Formula, Symmetry, Method, Heat of formation [eV/atom]
BaMgLa2O5, Immm, hybrid DFT (HSE06), -3.19